1. gaseous GaMe2(NEtMe)⁻, doublet, anion of: (ethylmethylamido)dimethylgallium: ωB97X-D3(BJ) (remark: the ion is at best metastable) q<sub>Hirshfeld</sub>(Ga) 0.08 e, Hirshfeld fragment charge per coordinated methyl group -0.32 e, Hirshfeld charge on the NEtMe ligand -0.43 e, Hirshfeld spin population on the Ga atom 0.69, Hirshfeld spin population ρ<sub>spin</sub> of each coordinated methyl group 0.1, spin population on the NMeEt fragment from Hirshfeld analysis 0.11
2. bare (110)-oriented molybdenum surface, C atom (bonded to 3 H and N; 5.1 Å above the adsorbate-free surface's top heavy atom; one of 4 alike) of intact adsorbed Sn(NMe2)4, surface coverage 0.89 nm⁻²: r2SCAN+rVV10 (remark: at best metastable, as a reacted form is lower) C-H bond length (min) 1.09 angstrom, longest C-H bond distance 1.10 angstrom, bond distance R(C–N) 1.45 angstrom
3. SiO<sub>2</sub> (amorphous, Si-CH<sub>3</sub> coverage 4.1 nm⁻²), C atom (in a molecule with no bond to the surface; bonded to 2 H, N and C) of intact adsorbed (3-aminopropyl)triethoxysilane, surface coverage 0.69 nm⁻²: HSE06 ΔSCF on r2SCAN+rVV10 geometries (remark: not checked against measurements; one small patch, and a learned potential made the glass) core-level C 1s binding-energy shift (relative to C bonded to 2 H, N and C in gaseous APTES) -1.01 eV
4. gaseous SiH2, name: silylene: binary-encounter-Bethe (BEB) theory on Hartree-Fock orbitals with an ωB97M-V threshold (remark: not checked against measurements) total electron ionization cross section at 70 eV 4.74 Å², total electron ionization cross section at 100 eV 4.28 Å², total electron ionization cross section at 200 eV 3.04 Å², total electron ionization cross section at 500 eV 1.64 Å², total electron ionization cross section at 1000 eV 0.962 Å²
5. hexagonal Zr<sub>5</sub>GaSn<sub>3</sub> (space group P6<sub>3</sub>/mcm), r2SCAN-optimized geometry: r2SCAN meta-GGA ballistic conductance per unit area across the (0001) plane 0.472 ×10¹⁵ S/m², ballistic conductance per unit area across the (10-10) plane 0.240 ×10¹⁵ S/m², ballistic conductance per unit area across the (11-20) plane 0.242 ×10¹⁵ S/m², ballistic conductance per unit area across the (10-11) plane 0.413 ×10¹⁵ S/m²
6. O vacancy near the amorphous ZrO<sub>2</sub>/amorphous Al<sub>2</sub>O<sub>3</sub> interface, site in the amorphous ZrO<sub>2</sub> film, 5.7 Å off interface 1, CN = 3 (Zr): HSE06 hybrid DFT (remark: one site in one model; the glass itself may hold the carrier; this method missed its lab check; includes rebonding) vertical charge transition level above the VBM of amorphous ZrO<sub>2</sub> (charge 0 → +1) 3.52 eV, Franck-Condon relaxation energy in charge state +1 after the vertical transition from 0 0.95 eV, 1D configuration coordinate offset ΔQ, charge states +1/0 5.5 amu^½ Å
7. InGaZnO4 (space group P2/m), F on O's site next to Li on Zn's site, with its cations ordered, in its lowest form at each charge: HSE06 hybrid DFT (remark: the supercell may bias an open shell's anisotropy; not checked against measurements) min eig(P<sub>ij</sub>), elastic dipole tensor, q = +1, E<sub>F</sub> − E<sub>VBM</sub> = 0 (positive for expansion) 1.7 eV, P<sub>2</sub> (principal elastic dipole components ordered P<sub>1</sub> ≤ P<sub>2</sub> ≤ P<sub>3</sub>, positive = expansive), q = +1, E<sub>F</sub> = E<sub>VBM</sub> 1.8 eV, largest principal value of the elastic dipole tensor in charge state +1 with the Fermi level at the VBM (positive for lattice expansion) 2.8 eV
8. amorphous In-Ga-Zn oxide (In:Ga:Zn = 5:1:3), In atom (neighbours O at 2.07, 2.18, 2.19, 2.29 and 2.47 Å; H at 1.83 Å; nearest metal Zn at 2.86 Å; 1.83 Å from the defect) at interstitial H (charge -1; as H on metal; nearest metals In at 1.8 Å, Zn at 1.9 Å, In at 2.3 Å, Ga at 2.5 Å and Zn at 3.4 Å): HSE06 ΔSCF on r2SCAN geometries (remark: not checked against measurements; a learned potential made the glass; usually not the lowest form at this charge; without the cell's charged background, about 0.2 eV higher per unit of positive charge) ΔE<sub>B</sub>(In 3d) with respect to the pristine-film In average -0.01 eV
9. MoN(CO)<sub>2</sub>* dissociation to MoN(CO)* + CO* on β-Mo<sub>2</sub>N(001) (Mo/N termination): harmonic transition-state theory on r2SCAN+rVV10//rev-vdW-DF2 (remark: the same calculation in rev-vdW-DF2 missed its lab check on barriers; the barrier may be far too high, as the path may not begin at the reactant's lowest pose; the saddle is mainly another motion than the bond's breaking) log10(k<sub>f</sub>/s⁻¹) at 200 °C 4.9, log10(k<sub>f</sub>/s⁻¹) at 300 °C 6.2, log10(k<sub>f</sub>/s⁻¹) at 400 °C 7.1, 300 °C reverse rate constant per site at unit coverages, log10(k/s⁻¹) 9.0
10. hexagonal rhenium (Re) (space group P6<sub>3</sub>/mmc), (0001) I3 (T2) stacking fault: r2SCAN meta-GGA (remark: not checked against measurements) fault energy per unit area 30.7 mJ/m², unrelaxed fault energy 37.0 mJ/m²
11. gas-phase dissociative electron attachment e⁻ + SeMe(NCO) → SeMe + NCO⁻: CCSD(T)//ωB97X-D3(BJ) (remark: not checked against measurements) E<sub>th</sub> (thermochemical, 0 K) -0.96 eV
12. tetragonal tungsten disilicide (WSi<sub>2</sub>) (space group I4/mmm), vacancy-mediated migration of gold, substitutional on the W site, paired with V_W: optB86b-vdW on r2SCAN geometries (remark: not checked against measurements; may not be converged with the cell's size) solute–vacancy binding energy (positive = attractive) 0.42 eV
13. Si<sub>0.5</sub>Ge<sub>0.5</sub>(100) slab with one Si-bound OH and one Ge-bound H per dimer, alternating between the two sides of the row, O atom (bonded to Mo; one of 2 alike) of intact adsorbed MoO2Cl2, surface coverage 0.82 nm⁻²: r2SCAN on r2SCAN+rVV10 geometries (remark: one random arrangement of the alloy; at best metastable, as a reacted form is lower) net Bader charge of the oxygen atom in the ground state -0.73 e, range of initial-state O 1s core-level shifts among like atoms (max − min) 0.11 eV
14. tetragonal Ru<sub>2</sub>Al<sub>3</sub> (space group I4/mmm), (110) surface orientation, in-plane transport direction orthogonal to [1-10], no grain boundaries, purely diffuse surface scattering: r2SCAN + a Boltzmann size-effect model (remark: not checked against measurements; its bulk resistivity comes from a calculation that missed its lab check) resistivity at 295 K for a film thickness of 5 nm 55.7 μΩ cm, resistivity at 295 K for a film thickness of 10 nm 39.5 μΩ cm, resistivity at 295 K for a film thickness of 20 nm 30.3 μΩ cm
15. Ir(CH<sub>2</sub>CHCH<sub>2</sub>)<sub>3</sub>(ads) on Ir(111): detailed balance with unit sticking on r2SCAN+rVV10//rev-vdW-DF2 (remark: the same calculation in rev-vdW-DF2 missed its lab check on binding energies) log10(k<sub>des</sub>/s⁻¹) at 200 °C -0.3, log10(k<sub>des</sub>/s⁻¹) at 300 °C 2.8, log10(k<sub>des</sub>/s⁻¹) at 400 °C 5.0
16. diamond cubic silicon, Ge<sub>Si</sub>–Si<sub>i</sub> pair, charge +2, atom: Si with 9 Si at 2.46 to 2.78 Å and 1 Ge at 2.80 Å, part of the defect: PBEsol ΔSCF on r2SCAN geometries (remark: such values missed their lab check; one k-point can split like atoms by about 0.3 eV; the frozen core may make Si's shifts 10 to 20% too large) binding-energy shift of the Si 2p photoemission peak from its position in the defect-free material 1.74 eV
17. a-In-Zn-O (cation ratio In:Zn = 1:1), O atom (bonded to 2 In and 2 Zn at 2.02 to 2.34 Å), defect-free quenched configuration #3: r2SCAN with semicore states (remark: such values missed their lab check; a learned potential made the glass) ¹⁷O quadrupolar coupling constant C_Q -2.64 MHz
18. gas-phase dissociative ionization e⁻ + MoCpCl2 → MoCl2 + Cp⁺ + 2 e⁻: r2SCAN-D4//ωB97X-D3(BJ) (remark: not checked against measurements) E<sub>th</sub> (thermochemical, 0 K) 11.86 eV
19. amorphous Ga-Zn oxide (Ga:Zn = 2:1), O atom (bonded to 3 Ga; to 2 Ga and 1 Zn without the defect; 1.63 Å from the defect) at an O vacancy (charge +2; the missing O was bonded to 3 Ga; nearest metals Ga at 2.0 Å, Ga at 2.2 Å, Ga at 2.4 Å, Zn at 3.1 Å and Ga at 3.1 Å): LAK on r2SCAN geometries (remark: such values missed their lab check; a learned potential made the glass) ¹⁷O quadrupolar coupling constant C_Q 6.11 MHz
20. Mn substituting for Cu at the coincidence interface of Al-terminated θ-CuAl2(001) with O-terminated α-quartz SiO2(0001), optimal segregation site, A = 1.08 nm² per solute, coincidence lattice of 3:5 surface meshes, azimuthal rotation 15°, SiO<sub>2</sub> strained by 3.5% and -0.4%: r2SCAN meta-GGA (remark: an idealized interface, with no sites tried inside the SiO2; the partner has distorted) minimum Mn-Al distance from the solute 2.48 angstrom, minimum Mn-Cu distance from the solute 2.64 angstrom, q<sub>Bader</sub> of the Mn solute -1.24 e, Hirshfeld magnetic moment of the Mn solute 2.77 μB, Voronoi polyhedral volume of the Mn solute atom 15.0 Å3
21. hexagonal lanthanum(III) oxide (space group P-3m1), point defect Zr<sub>La</sub>, charge +1, atom: O with 1 Zr at 2.24 Å, 4 La at 2.60 to 2.79 Å and 2 O at 2.76 to 2.81 Å, 2.2 Å from the defect: HSE06 ΔSCF on r2SCAN geometries (remark: such values missed their lab check) O 1s core-level shift relative to the same site in the perfect crystal 0.31 eV, O 1s XPS chemical shift vs. the mean of all oxygen sites in the defect-free crystal 0.05 eV
22. cubic trimolybdenum silicide (Mo<sub>3</sub>Si) (space group Pm-3n), (110)-oriented surface, outer planes as cut: Mo2/Mo2/Si2/Mo2 at depths of 0.0/0.9/1.7/2.6 Å: optB88-vdW//rev-vdW-DF2 (remark: not checked against measurements) E<sub>surf</sub> (at mid-range chemical potentials) 3.4 J/m^2
23. Si-terminated MoSi<sub>2</sub>(10-11) slab (hexagonal bulk structure) with MoI<sub>4</sub> adsorbed: rev-vdW-DF2 (remark: this method missed its lab check; the surface itself rearranges) adsorption energy E<sub>ads</sub> (negative = bound) -3.66 eV, reaction energy of formation from solid molybdenum, gaseous HI and gaseous H<sub>2</sub> -4.60 eV
24. C40 NbSi2 (space group P6222): HSE06 hybrid DFT (remark: not checked against measurements) ballistic conductance per unit area across the (0001) plane 0.339 ×10¹⁵ S/m², ballistic conductance per unit area across the (10-10) plane 0.349 ×10¹⁵ S/m², ballistic conductance per unit area across the (11-20) plane 0.364 ×10¹⁵ S/m², ballistic conductance per unit area across the (10-11) plane 0.376 ×10¹⁵ S/m², direction-averaged specific Sharvin conductance 0.368 ×10¹⁵ S/m²
25. isolated neutral Be–Sn atom pair, lowest-lying state found, classical elastic scattering, repulsive part of the interaction, vs. relative kinetic energy: scalar-relativistic MP2 (remark: not checked against measurements) elastic momentum-transfer cross section Q<sub>m</sub> at 100 eV 2.48 Å², elastic momentum-transfer cross section Q<sub>m</sub> at 300 eV 1.35 Å², elastic momentum-transfer cross section Q<sub>m</sub> at 1000 eV 0.591 Å², elastic momentum-transfer cross section Q<sub>m</sub> at 3000 eV 0.245 Å²
26. P-doped m-Hf<sub>0.5</sub>Zr<sub>0.5</sub>O<sub>2</sub> (space group P21/c), 12.5% P and 3.12% charge-compensating vacancies on the cation sites, σ = 0, single SQS configuration, Zr<sub>14</sub>Hf<sub>13</sub>P<sub>4</sub>O<sub>64</sub>: r2SCAN+rVV10 ε<sub>r</sub>^S (static, mean) 19.5, ε<sub>min</sub>^S (static, smallest principal value) 16.5, second-largest principal static permittivity at constant strain 18.5, maximum principal value of the clamped static dielectric tensor (constant strain) 23.5
27. Sn⁺ + NH<sub>2</sub> dissociation channel of gaseous Sn(NH<sub>2</sub>)⁺: ωB97M-V//ωB97X-D3(BJ) (remark: not checked against measurements) 0 K dissociation energy 3.48 eV
28. gaseous borazine⁺, doublet, cation of: borazine: ωB97X-D3(BJ) B–H bond length 1.183 angstrom, minimum bond length d<sub>min</sub>(B–N) 1.390 angstrom, longest B–N bond length 1.520 angstrom, minimum bond length d<sub>min</sub>(N–H) 1.013 angstrom, longest N–H bond length 1.022 angstrom
29. Ru (0001), bare, reaction Si(nPr)Cl3 → SiC3H7Cl* + Cl* + Cl* (in which further bonds part too; Si(nPr)Cl3 = trichloro(propyl)silane), supercell area 1.01 nm², p<sub>gas</sub> = 10 Pa: transition-state theory on rev-vdW-DF2//r2SCAN+rVV10 (remark: this method missed its lab check on sticking probabilities; other bonds change too) log10 of the back-reaction rate constant in s⁻¹ at 250 °C -17.6
30. cubic metallic rhodium (Rh) (space group Fm-3m), P<sub>i</sub> diffusion: PBEsol on rescaled r2SCAN geometries (remark: not checked against measurements; the small cell strains the saddle, raising its energy) 3D migration energy barrier E<sub>m</sub> without zero-point correction 2.22 eV, migration energy E<sub>m</sub> for three-dimensional diffusion including r2SCAN ZPE 2.20 eV
31. CH<sub>3</sub>CHCH* → CH<sub>3</sub>CCH* + H* on Al/Co-terminated CoAl(110): harmonic transition-state theory on r2SCAN+rVV10//rev-vdW-DF2 (remark: the same calculation in rev-vdW-DF2 missed its lab check on barriers; the slab's lower magnetic state isn't used) log10(k<sub>f</sub>/s⁻¹) at 200 °C 8.4, log10(k<sub>f</sub>/s⁻¹) at 300 °C 9.2, log10(k<sub>f</sub>/s⁻¹) at 400 °C 9.8, 300 °C reverse rate constant per site at unit coverages, log10(k/s⁻¹) -0.5
32. hydroxylated α-Al<sub>2</sub>O<sub>3</sub> substrate, (0001) face, bridging OH site density 15.3 nm⁻², reaction O-Hf(NEtMe)3* + H2O → O-Hf(NEtMe)2(OH)* + HNEtMe (co-reactant's ligand exchange; following O-H* + Hf(NEtMe)4 → O-Hf(NEtMe)3* + HNEtMe; the grafted Hf is bonded to one O and two OH of the surface), surface cell area 1.37 nm²: transition-state theory on HSE06-D3(BJ)//r2SCAN+rVV10 (remark: r2SCAN+rVV10 missed its lab check on barriers) common logarithm of the barrier-crossing frequency per free site, in s⁻¹, from the gas at 1 Torr and 100 °C -0.6, common logarithm of the barrier-crossing frequency per free site, in s⁻¹, from the gas at 1 Torr and 200 °C 0.1, common logarithm of the barrier-crossing frequency per free site, in s⁻¹, from the gas at 1 Torr and 300 °C 0.6, common logarithm of the barrier-crossing frequency per free site, in s⁻¹, from the gas at 1 Torr and 400 °C 0.9, log10 k<sub>ads</sub>→TS (k in s⁻¹) at 100 °C 2.3, log10 k<sub>ads</sub>→TS (k in s⁻¹) at 200 °C 4.5